First-principles data

ScCo6Ga6 (Immm) by DFT-PBEsol (remark: the magnetic order is undecided) → maximum magnetic moment on an individual atom 0.61 μB, saturation magnetisation μ_0M_s 0.19 T, Fermi-level spin polarization magnitude 52 %, E(lowest non-FM order) − E(FM) 3 meV per magnetic atom
Co₃Se₄ (tricobalt tetraselenide) (P3̄1m, no. 162) by DFT (r2SCAN) → maximum magnetic moment on an individual atom 2.06 μB, saturation magnetisation μ_0M_s 0.10 T, Fermi-level spin polarization magnitude 59 %, E(lowest non-FM order) − E(FM) -30 meV per magnetic atom
InMo₃N₅ (Cmcm, no. 63) by DFT (r2SCAN) (remark: the magnetic order is undecided) → maximum magnetic moment on an individual atom 1.13 μB, saturation magnetisation μ_0M_s 0.12 T, Fermi-level spin polarization magnitude 77 %, E(lowest non-FM order) − E(FM) 4 meV per magnetic atom
Ru₃S₅F₂ (P2₁/c, no. 14) by r2SCAN+rVV10 (remark: the magnetic order is undecided) → maximum magnetic moment on an individual atom 0.68 μB, Fermi-level spin polarization magnitude 16 %
In₂W₂O₅ (P2₁/c, no. 14) by r2SCAN+rVV10 (remark: the magnetic order is undecided) → maximum magnetic moment on an individual atom 0.06 μB, saturation magnetisation μ_0M_s 0.01 T, Fermi-level spin polarization magnitude 15 %
Mg₃VO₄ (Cmm2, no. 35) by DFT (r2SCAN) → maximum magnetic moment on an individual atom 2.08 μB, saturation magnetisation μ_0M_s 0.00 T, E(lowest non-FM order) − E(FM) -381 meV per magnetic atom
YMoSe₃ (Pnma, no. 62) by r2SCAN+rVV10 → maximum magnetic moment on an individual atom 1.09 μB, saturation magnetisation μ_0M_s 0.00 T, E(lowest non-FM order) − E(FM) -140 meV per magnetic atom
Na₈ZnMn₂O₃F₈ (P3m1, no. 156) by hybrid DFT (HSE06) → maximum magnetic moment on an individual atom 4.00 μB, saturation magnetisation μ_0M_s 0.00 T, E(lowest non-FM order) − E(FM) -128 meV per magnetic atom
BaVSi₂O₆ (I4/m, no. 87) by r2SCAN+U (remark: the magnetic order is undecided) → maximum magnetic moment on an individual atom 1.75 μB, saturation magnetisation μ_0M_s 0.00 T
Fe₃Pd (Pm3̄n, no. 223) by DFT (r2SCAN) → maximum magnetic moment on an individual atom 3.03 μB, saturation magnetisation μ_0M_s 2.04 T, Fermi-level spin polarization magnitude 60 %, E(lowest non-FM order) − E(FM) 250 meV per magnetic atom
RuSi₂O₇ (P2₁/m, no. 11) by r2SCAN+rVV10 (remark: the magnetic order is undecided) → maximum magnetic moment on an individual atom 1.00 μB, saturation magnetisation μ_0M_s 0.00 T, Fermi-level spin polarization magnitude 0.00 %
CrFeNi₂ (P1̄, no. 2) by DFT (r2SCAN) → maximum magnetic moment on an individual atom 3.15 μB, saturation magnetisation μ_0M_s 1.10 T, Fermi-level spin polarization magnitude 49 %
Mn₃AlAs₃ (C222₁, no. 20) by r2SCAN+rVV10 → maximum magnetic moment on an individual atom 4.14 μB, saturation magnetisation μ_0M_s 0.40 T
PrEuTiO₄ (P1̄, no. 2) by r2SCAN+U (remark: 4f moments left out) → maximum magnetic moment on an individual atom 6.69 μB, saturation magnetisation μ_0M_s 0.00 T, E(lowest non-FM order) − E(FM) -8 meV per magnetic atom
CrSiTeO₇ (P1, no. 1) by r2SCAN+rVV10 → maximum magnetic moment on an individual atom 2.28 μB, saturation magnetisation μ_0M_s 0.00 T, E(lowest non-FM order) − E(FM) -165 meV per magnetic atom
Fe₂CuGe (P4/mmm, no. 123) by DFT (r2SCAN) (remark: the magnetic order is undecided) → maximum magnetic moment on an individual atom 2.78 μB, saturation magnetisation μ_0M_s 1.23 T, Fermi-level spin polarization magnitude 9 %, E(lowest non-FM order) − E(FM) 0.0 meV per magnetic atom
RuV₂O₅ (C2/c, no. 15) by hybrid DFT (HSE06) → maximum magnetic moment on an individual atom 1.44 μB, saturation magnetisation μ_0M_s 0.28 T, E(lowest non-FM order) − E(FM) -19 meV per magnetic atom
PtAuO₄ (R3̄m, no. 166) by DFT (r2SCAN) (remark: the magnetic order is undecided) → maximum magnetic moment on an individual atom 0.30 μB, saturation magnetisation μ_0M_s 0.15 T, Fermi-level spin polarization magnitude 89 %, E(lowest non-FM order) − E(FM) -6.6 meV per magnetic atom
ZrRu₂O₅ (Pmn2₁, no. 31) by DFT (r2SCAN) → maximum magnetic moment on an individual atom 1.14 μB, saturation magnetisation μ_0M_s 0.00 T, Fermi-level spin polarization magnitude 0.00 %
BaTcO₃ (Pm3̄m, no. 221) by DFT (r2SCAN) → maximum magnetic moment on an individual atom 1.49 μB, saturation magnetisation μ_0M_s 0.00 T, E(lowest non-FM order) − E(FM) -413 meV per magnetic atom
Ag₂HfIrO₅ (Pmn2₁, no. 31) by DFT (r2SCAN) → maximum magnetic moment on an individual atom 0.66 μB, saturation magnetisation μ_0M_s 0.00 T, Fermi-level spin polarization magnitude 0.00 %, E(lowest non-FM order) − E(FM) -54 meV per magnetic atom
Bi₂RuO₅ (P1, no. 1) by r2SCAN+rVV10 (remark: the magnetic order is undecided) → maximum magnetic moment on an individual atom 1.04 μB, saturation magnetisation μ_0M_s 0.05 T
TaSe (P21/m) by r2SCAN+rVV10 (remark: the magnetic order is undecided) → maximum magnetic moment on an individual atom 0.32 μB, saturation magnetisation μ_0M_s 0.02 T, Fermi-level spin polarization magnitude 16 %, E(lowest non-FM order) − E(FM) 0.0 meV per magnetic atom
NbMnFeAl (F4̄3m, no. 216) by DFT (r2SCAN) → maximum magnetic moment on an individual atom 3.42 μB, saturation magnetisation μ_0M_s 1.00 T, Fermi-level spin polarization magnitude 39 %, E(lowest non-FM order) − E(FM) 87 meV per magnetic atom
HfMoO₄ (P2₁/c, no. 14) by r2SCAN+U (remark: the magnetic order is undecided) → maximum magnetic moment on an individual atom 1.25 μB, saturation magnetisation μ_0M_s 0.36 T, E(lowest non-FM order) − E(FM) 0.0 meV per magnetic atom
CrF (Pnma) by r2SCAN+U → maximum magnetic moment on an individual atom 3.22 μB, saturation magnetisation μ_0M_s 0.00 T, E(lowest non-FM order) − E(FM) -390 meV per magnetic atom
NdTi5Sb (R3m) by DFT (r2SCAN) (remark: 4f moments left out) → maximum magnetic moment on an individual atom 1.24 μB, saturation magnetisation μ_0M_s 0.00 T, Fermi-level spin polarization magnitude 0.00 %, E(lowest non-FM order) − E(FM) -7 meV per magnetic atom
YCoC (Cmcm, no. 63) by DFT (r2SCAN) → maximum magnetic moment on an individual atom 1.14 μB, saturation magnetisation μ_0M_s 0.00 T, Fermi-level spin polarization magnitude 0.00 %, E(lowest non-FM order) − E(FM) -20 meV per magnetic atom
V₃O₄ (I4₁md, no. 109) by DFT (r2SCAN) → maximum magnetic moment on an individual atom 1.75 μB
Rb2NaMnH6 (Fm-3m) by DFT (r2SCAN) → maximum magnetic moment on an individual atom 3.07 μB, saturation magnetisation μ_0M_s 0.31 T, Fermi-level spin polarization magnitude 100 %, E(lowest non-FM order) − E(FM) 26 meV per magnetic atom
Ta₂Mn₃Co (R3̄m, no. 166) by DFT (r2SCAN) → maximum magnetic moment on an individual atom 2.50 μB, saturation magnetisation μ_0M_s 1.06 T, Fermi-level spin polarization magnitude 9 %, E(lowest non-FM order) − E(FM) 23 meV per magnetic atom
Cu₂ZnRuO₄ (C2/c, no. 15) by DFT (r2SCAN) (remark: the magnetic order is undecided) → maximum magnetic moment on an individual atom 1.14 μB, saturation magnetisation μ_0M_s 0.00 T, Fermi-level spin polarization magnitude 0.00 %, E(lowest non-FM order) − E(FM) -2.9 meV per magnetic atom